DFT results

## bare Rh(111) surface, reaction BCl3 → BCl2* + Cl* (dissociative adsorption), 0.99 nm² cell
r²SCAN+rVV10 results
remark: r2SCAN+rVV10's magnetism here may be an artefact
transition-state interatomic distance of the B–Cl bond broken in the reaction: 2.21 angstrom
minimum possible magnitude of the imaginary frequency at the saddle point: 175 cm⁻¹